Computed values

alpha-Al2O3 (R-3c), tantalum interstitial (Ta_i), charge -1, spin 1, about C1 symmetry, nucleus: O with 3 Al at 1.86 to 1.94 Å and 1 Ta at 2.14 Å, 2.14 Å from the atom with the most spin by r2SCAN on HSE06 geometries (remark: this charge is never the stable one; the ground state is unsure; in a test radical the isotropic part was over 25% off the all-electron value) → Fermi contact hyperfine coupling a_iso of ¹⁷O -7.13 MHz, uniaxial hyperfine constant b of the oxygen-17 nucleus (A∥ = a + 2b) 2.79 MHz
m-HfO2, strontium dopant on a hafnium site paired with a fluorine dopant on an oxygen site (SrHf–FO), charge 0, spin 1/2, on the O site with 3 Hf at a mean 2.08 Å, about C1 symmetry, nucleus: O with 1 O at 2.09 Å and 4 Hf at 2.19 to 2.43 Å, 2.09 Å from the atom with the most spin by PBEsol on HSE06 geometries (remark: this charge is never the stable one) → Fermi contact hyperfine coupling a_iso of ¹⁷O -59.1 MHz, uniaxial hyperfine constant b of the oxygen-17 nucleus (A∥ = a + 2b) -60.5 MHz, ¹⁷O quadrupole coupling constant -5.58 MHz, N↑ − N↓ in the atom's Voronoi cell 0.384 electrons